Calculated properties

[DFT-HSE06] GaAlSb2 (P-4m2), Cr on Al's site, an ordered alloy (remark: this method missed its lab check on levels): zero-phonon transition energy for electron capture by the q = 0 defect = 0.70 eV, Franck–Condon shift for electron capture at charge 0 = 0.14 eV, average phonon energy for electron capture in charge state 0 = 17 meV, lower bound on the HR factor for electron capture at charge 0 = 7.9, configuration-coordinate crossing-point barrier for electron capture by the 0 charge state = 0.59 eV, emission maximum assuming radiative electron capture by a center of charge 0 = 0.57 eV
[r²SCAN+rVV10 with HSE06 band edges] AlSb (F-43m), interstitial platinum atom (Pt_i) (remark: a lower state may be missing): E_ZPL (hole capture, initial charge -2) = 1.40 eV, relaxation energy for hole capture in charge state -2 = 0.16 eV, average phonon energy for hole capture in charge state -2 = 32 meV, classical activation energy for non-radiative capture of a hole by the defect with charge -2 = 2.39 eV, PL band width W(300 K) for hole capture by the -2 state = 0.23 eV
[DFT-HSE06] zinc-blende AlP (F-43m), Au on Al's site: zero-phonon transition energy for electron capture by the q = 0 defect = 1.29 eV, Franck–Condon shift for electron capture at charge 0 = 0.22 eV, average phonon energy for electron capture in charge state 0 = 40 meV, lower bound on the HR factor for electron capture at charge 0 = 5.6, configuration-coordinate crossing-point barrier for electron capture by the 0 charge state = 1.28 eV, emission maximum assuming radiative electron capture by a center of charge 0 = 1.07 eV
[r²SCAN+rVV10 with HSE06 band edges] ordered AlSb0.75As0.25 (P-43m), chromium on the aluminum site (Cr_Al), an ordered alloy (remark: this method missed its lab check on levels): E_ZPL (hole capture, initial charge -1) = 0.96 eV, relaxation energy for hole capture in charge state -1 = 0.09 eV, PL band width W(300 K) for hole capture by the -1 state = 0.16 eV
[DD-RSH-CAM] Mg3CdTe4 (P-43m), interstitial O, an ordered alloy (remark: a lower state may be missing; this method missed its lab check on levels): zero-phonon transition energy for electron capture by the q = +1 defect = 2.93 eV, Franck–Condon shift for electron capture at charge +1 = 0.50 eV, average phonon energy for electron capture in charge state +1 = 41 meV, configuration-coordinate crossing-point barrier for electron capture by the +1 charge state = 2.95 eV, emission maximum assuming radiative electron capture by a center of charge +1 = 2.43 eV, spectral width of the emission at T = 300 K (e⁻ capture, initial q = +1) = 0.42 eV
[DD-RSH-CAM] HfZrO4 (Cmmm), Co on Hf's site (remark: this method missed its lab check on levels): zero-phonon transition energy for electron capture by the q = -1 defect = 3.97 eV, Franck–Condon shift for electron capture at charge -1 = 1.20 eV, average phonon energy for electron capture in charge state -1 = 78 meV, lower bound on the HR factor for electron capture at charge -1 = 15.3, configuration-coordinate crossing-point barrier for electron capture by the -1 charge state = 1.60 eV, emission maximum assuming radiative electron capture by a center of charge -1 = 2.77 eV
[r²SCAN+rVV10 with HSE06 band edges] ordered AlSb0.5As0.5 (P-4m2), interstitial chromium atom (Cr_i), an ordered alloy (remark: a lower state may be missing): zero-phonon transition energy for electron capture by the q = +2 defect = 0.98 eV, Franck–Condon shift for electron capture at charge +2 = 0.10 eV, spectral width of the emission at T = 300 K (e⁻ capture, initial q = +2) = 0.17 eV
[DD-RSH-CAM] tetragonal GeO2, titanium on the germanium site (Ti_Ge) (remark: not converged with the cell's size; this method missed its lab check on levels): zero-phonon transition energy for electron capture by the q = +1 defect = 4.25 eV, Franck–Condon shift for electron capture at charge +1 = 1.48 eV, average phonon energy for electron capture in charge state +1 = 64 meV, lower bound on the HR factor for electron capture at charge +1 = 23.2, configuration-coordinate crossing-point barrier for electron capture by the +1 charge state = 1.30 eV, emission maximum assuming radiative electron capture by a center of charge +1 = 2.77 eV
[DD-RSH-CAM] Zn2SnO4 (P4_122), magnesium on the tin site (Mg_Sn) (remark: the carriers may be the host's own; a charge may not be stable): zero-phonon transition energy for electron capture by the q = +1 defect = 2.51 eV, Franck–Condon shift for electron capture at charge +1 = 1.94 eV, average phonon energy for electron capture in charge state +1 = 100 meV, configuration-coordinate crossing-point barrier for electron capture by the +1 charge state = 0.04 eV
[r²SCAN+rVV10 with HSE06 band edges] Ge4SeS3 (P-1), Pt on Ge's site, an ordered alloy, on the 2i site with 2 S + 1 Se neighbours at a mean 2.48 Å: zero-phonon transition energy for electron capture by the q = 0 defect = 0.87 eV, Franck–Condon shift for electron capture at charge 0 = 0.47 eV, spectral width of the emission at T = 300 K (e⁻ capture, initial q = 0) = 0.37 eV
[DD-RSH-CAM] ordered Ga0.25Al0.75P (P-43m), rhodium on the aluminum site (Rh_Al), an ordered alloy: zero-phonon transition energy for electron capture by the q = 0 defect = 1.26 eV, Franck–Condon shift for electron capture at charge 0 = 0.28 eV, average phonon energy for electron capture in charge state 0 = 35 meV, lower bound on the HR factor for electron capture at charge 0 = 7.9, configuration-coordinate crossing-point barrier for electron capture by the 0 charge state = 0.86 eV, emission maximum assuming radiative electron capture by a center of charge 0 = 0.98 eV
[r²SCAN+rVV10 with HSE06 band edges] ordered Mg0.5Zn0.5Se (P-4m2), phosphorus on the zinc site (P_Zn), an ordered alloy: E_ZPL (hole capture, initial charge 0) = 1.68 eV, relaxation energy for hole capture in charge state 0 = 0.94 eV, average phonon energy for hole capture in charge state 0 = 13 meV, Huang–Rhys factor S (lower bound, hole capture, q = 0) = 71.6, classical activation energy for non-radiative capture of a hole by the defect with charge 0 = 0.15 eV, PL band width W(300 K) for hole capture by the 0 state = 0.52 eV
[DFT-HSE06] B-Nb2O5, interstitial iron atom (Fe_i) (remark: a lower state may be missing; this method missed its lab check on levels): E_ZPL (hole capture, initial charge +2) = 2.60 eV, relaxation energy for hole capture in charge state +2 = 1.12 eV, average phonon energy for hole capture in charge state +2 = 67 meV, Huang–Rhys factor S (lower bound, hole capture, q = +2) = 16.7, classical activation energy for non-radiative capture of a hole by the defect with charge +2 = 0.49 eV, luminescence band maximum for radiative capture of a hole by the defect with charge +2 = 1.48 eV
[DFT-HSE06] ordered ZnSe0.25S0.75 (P-43m), platinum on the zinc site (Pt_Zn), an ordered alloy: E_ZPL (hole capture, initial charge -1) = 1.75 eV, relaxation energy for hole capture in charge state -1 = 0.65 eV, average phonon energy for hole capture in charge state -1 = 18 meV, Huang–Rhys factor S (lower bound, hole capture, q = -1) = 36.5, classical activation energy for non-radiative capture of a hole by the defect with charge -1 = 0.47 eV, luminescence band maximum for radiative capture of a hole by the defect with charge -1 = 1.10 eV
[DFT-HSE06] ordered In0.5Al0.5P (P-4m2), hafnium on the aluminum site (Hf_Al) (remark: this method missed its lab check on levels): E_ZPL (hole capture, initial charge 0) = 1.74 eV, relaxation energy for hole capture in charge state 0 = 0.13 eV, luminescence band maximum for radiative capture of a hole by the defect with charge 0 = 1.61 eV, PL band width W(300 K) for hole capture by the 0 state = 0.19 eV
[r²SCAN with HSE06 band edges] MgZn7Se8 (F-43m), Sb on Mg's site, an ordered alloy: zero-phonon transition energy for electron capture by the q = +2 defect = 1.98 eV, Franck–Condon shift for electron capture at charge +2 = 0.33 eV, average phonon energy for electron capture in charge state +2 = 23 meV, lower bound on the HR factor for electron capture at charge +2 = 14.2, configuration-coordinate crossing-point barrier for electron capture by the +2 charge state = 2.06 eV, spectral width of the emission at T = 300 K (e⁻ capture, initial q = +2) = 0.32 eV
[DFT-HSE06] rhombohedral YOF (R-3m), Ni on Y's site (remark: this method missed its lab check on levels): zero-phonon transition energy for electron capture by the q = 0 defect = 4.63 eV, Franck–Condon shift for electron capture at charge 0 = 1.55 eV, average phonon energy for electron capture in charge state 0 = 67 meV, lower bound on the HR factor for electron capture at charge 0 = 23.0, configuration-coordinate crossing-point barrier for electron capture by the 0 charge state = 1.52 eV, emission maximum assuming radiative electron capture by a center of charge 0 = 3.07 eV
[r²SCAN with HSE06 band edges] zincblende GaP (F-43m), calcium on the gallium site (Ca_Ga) (remark: this method missed its lab check on levels): zero-phonon transition energy for electron capture by the q = 0 defect = 1.78 eV, Franck–Condon shift for electron capture at charge 0 = 0.33 eV, average phonon energy for electron capture in charge state 0 = 24 meV, lower bound on the HR factor for electron capture at charge 0 = 13.7, configuration-coordinate crossing-point barrier for electron capture by the 0 charge state = 1.62 eV, spectral width of the emission at T = 300 K (e⁻ capture, initial q = 0) = 0.32 eV
[r²SCAN with HSE06 band edges + a polaron self-interaction correction] YAl3N4 (Cm), barium on the aluminum site (Ba_Al), an ordered alloy, on the 2a site with 4 N neighbours at a mean 1.96 Å (remark: this method missed its lab check on levels): zero-phonon transition energy for electron capture by the q = 0 defect = 3.02 eV, Franck–Condon shift for electron capture at charge 0 = 0.68 eV, average phonon energy for electron capture in charge state 0 = 63 meV, lower bound on the HR factor for electron capture at charge 0 = 10.7, configuration-coordinate crossing-point barrier for electron capture by the 0 charge state = 2.01 eV, spectral width of the emission at T = 300 K (e⁻ capture, initial q = 0) = 0.53 eV
[DFT-HSE06] GaAl7N8 (Cm), Pd on Ga's site, an ordered alloy: zero-phonon transition energy for electron capture by the q = 0 defect = 2.75 eV, Franck–Condon shift for electron capture at charge 0 = 0.56 eV, average phonon energy for electron capture in charge state 0 = 85 meV, lower bound on the HR factor for electron capture at charge 0 = 6.5, configuration-coordinate crossing-point barrier for electron capture by the 0 charge state = 2.16 eV, emission maximum assuming radiative electron capture by a center of charge 0 = 2.20 eV
[DD-RSH-CAM] tetragonal BaTiO3, interstitial platinum atom (Pt_i) (remark: the perfect host is probably unstable at 0 K; a lower state may be missing; this method missed its lab check on levels): zero-phonon transition energy for electron capture by the q = +3 defect = 3.36 eV, Franck–Condon shift for electron capture at charge +3 = 1.07 eV, average phonon energy for electron capture in charge state +3 = 79 meV, lower bound on the HR factor for electron capture at charge +3 = 13.6, configuration-coordinate crossing-point barrier for electron capture by the +3 charge state = 1.22 eV, emission maximum assuming radiative electron capture by a center of charge +3 = 2.29 eV
[DFT-HSE06] BN (F-43m), platinum on the boron site (Pt_B): E_ZPL (hole capture, initial charge -1) = 3.56 eV, relaxation energy for hole capture in charge state -1 = 0.51 eV, average phonon energy for hole capture in charge state -1 = 118 meV, Huang–Rhys factor S (lower bound, hole capture, q = -1) = 4.3, classical activation energy for non-radiative capture of a hole by the defect with charge -1 = 4.54 eV, luminescence band maximum for radiative capture of a hole by the defect with charge -1 = 3.05 eV
[DFT-HSE06] rocksalt PbSe, niobium on the lead site (Nb_Pb) (remark: a charge may not be stable; this method missed its lab check on levels): zero-phonon transition energy for electron capture by the q = +3 defect = 0.38 eV, Franck–Condon shift for electron capture at charge +3 = 0.25 eV, average phonon energy for electron capture in charge state +3 = 19 meV, lower bound on the HR factor for electron capture at charge +3 = 12.7, configuration-coordinate crossing-point barrier for electron capture by the +3 charge state = 0.02 eV
[r²SCAN with HSE06 band edges] rhombohedral perovskite LaAlO3, gallium on the lanthanum site (Ga_La): E_ZPL (hole capture, initial charge -2) = 3.02 eV, relaxation energy for hole capture in charge state -2 = 1.48 eV, average phonon energy for hole capture in charge state -2 = 38 meV, Huang–Rhys factor S (lower bound, hole capture, q = -2) = 39.1, classical activation energy for non-radiative capture of a hole by the defect with charge -2 = 0.40 eV, PL band width W(300 K) for hole capture by the -2 state = 0.70 eV
[r²SCAN+rVV10 with HSE06 band edges] α-GeSe (Pnma), interstitial Pd (remark: a lower state may be missing; a charge may not be stable): zero-phonon transition energy for electron capture by the q = +1 defect = 1.02 eV
[r²SCAN with HSE06 band edges] zincblende ZnSe (F-43m), rhodium on the zinc site (Rh_Zn): zero-phonon transition energy for electron capture by the q = +1 defect = 1.90 eV, Franck–Condon shift for electron capture at charge +1 = 0.20 eV, average phonon energy for electron capture in charge state +1 = 24 meV, lower bound on the HR factor for electron capture at charge +1 = 8.5, configuration-coordinate crossing-point barrier for electron capture by the +1 charge state = 3.63 eV, spectral width of the emission at T = 300 K (e⁻ capture, initial q = +1) = 0.25 eV
[DFT-HSE06] Al7BN8 (Cm), interstitial Ag, an ordered alloy (remark: a lower state may be missing; this method missed its lab check on levels): E_ZPL (hole capture, initial charge 0) = 3.54 eV, relaxation energy for hole capture in charge state 0 = 1.41 eV, average phonon energy for hole capture in charge state 0 = 79 meV, Huang–Rhys factor S (lower bound, hole capture, q = 0) = 17.8, classical activation energy for non-radiative capture of a hole by the defect with charge 0 = 0.80 eV, luminescence band maximum for radiative capture of a hole by the defect with charge 0 = 2.13 eV
[DD-RSH-CAM] Dy2O3 (Ia-3), Re on Dy's site, on the 8a site with 6 O neighbours at a mean 2.28 Å: zero-phonon transition energy for electron capture by the q = +2 defect = 3.76 eV, Franck–Condon shift for electron capture at charge +2 = 1.10 eV, average phonon energy for electron capture in charge state +2 = 82 meV, lower bound on the HR factor for electron capture at charge +2 = 13.4, configuration-coordinate crossing-point barrier for electron capture by the +2 charge state = 1.62 eV, emission maximum assuming radiative electron capture by a center of charge +2 = 2.66 eV
[r²SCAN+rVV10 with HSE06 band edges] tellurobismuthite (Bi2Te3), silicon on the tellurium site (Si_Te), on the 6c site with 3 Bi + 2 Te neighbours at a mean 3.36 Å (remark: this method missed its lab check on levels): zero-phonon transition energy for electron capture by the q = +4 defect = 0.42 eV
[DFT-HSE06] molybdenite (MoS2) (P6_3/mmc), interstitial nickel atom (Ni_i) (remark: a lower state may be missing; this method missed its lab check on levels): zero-phonon transition energy for electron capture by the q = +1 defect = 0.87 eV, configuration-coordinate crossing-point barrier for electron capture by the +1 charge state = 0.78 eV, emission maximum assuming radiative electron capture by a center of charge +1 = 0.71 eV
[DFT-HSE06] 4H-SiC (P63mc), B on Si's site, on the 2b site with 4 C neighbours at a mean 1.89 Å (remark: not checked against measurements): zero-phonon transition energy for electron capture by the q = 0 defect = 2.88 eV, Franck–Condon shift for electron capture at charge 0 = 0.98 eV, average phonon energy for electron capture in charge state 0 = 62 meV, lower bound on the HR factor for electron capture at charge 0 = 16.0, configuration-coordinate crossing-point barrier for electron capture by the 0 charge state = 0.91 eV, emission maximum assuming radiative electron capture by a center of charge 0 = 1.89 eV
[r²SCAN+rVV10 with HSE06 band edges] α-As2Te3 (C2/m), interstitial C (remark: a lower state may be missing; this method missed its lab check on levels): zero-phonon transition energy for electron capture by the q = -1 defect = 0.41 eV